Calculated properties

Within r2SCAN+rVV10 shifted to the HSE06 gap, NaAgUSe3 (space group Cmcm) is found to have a refractive index for 589 nm light polarised parallel to the a-axis of 2.81, a refractive index n along [010] at λ = 589 nm of 2.51 and a refractive index for 589 nm light polarised parallel to the c-axis of 2.97.
CaMnSnO4 (space group Imma, No. 74) was studied in r2SCAN+U, where its second-order elastic constant C44 equals 54.1 GPa, its second-order elastic constant C55 equals 57.3 GPa and its second-order elastic constant C66 equals 12.8 GPa.
Within r2SCAN+U shifted to the HSE06 gap, Ni2PdF6 (space group P42/mnm, No. 136) is found to have a real part of the refractive index at 589 nm with the electric field perpendicular to c of 1.64 and a refractive index for 589 nm light polarised parallel to the c-axis of 1.66.
CaBi3 (space group Cmcm, No. 63) was studied in r2SCAN+rVV10, where its number of 6s electrons per bismuth atom in filled states equals 1.9, its barycentre of the filled part of the Bi 6s band referenced to the Fermi energy equals -10.91 eV, its number of 6p electrons per bismuth atom in filled states equals 3.5 and its barycentre of the filled part of the Bi 6p band referenced to the Fermi energy equals -2.62 eV.